DFT results

calcium metagermanate perovskite (Pnma), Ga-on-Ge substitution (Ga_Ge), 1 in 8 by HSE → calculated widest gap near the Fermi level 4.092 eV
PtTeCl2 (P21/m), Bi-on-Pt substitution (Bi_Pt), 1 in 8 by r²SCAN → calculated widest gap near the Fermi level 0.560 eV, calculated gap between filled and empty levels 0.560 eV
PbCd2Te3 (Pmn21), neutral Pb monovacancy (V_Pb), 24-atom cell by HSE → calculated widest gap near the Fermi level 0.450 eV, calculated gap between filled and empty levels 0.000 eV
Ga5AlAs4Sb2 (Pmm2), Ge substituting for Ga (site 2 of 5), 1 in 10 by r²SCAN → calculated widest gap near the Fermi level 0.287 eV, calculated gap between filled and empty levels 0.000 eV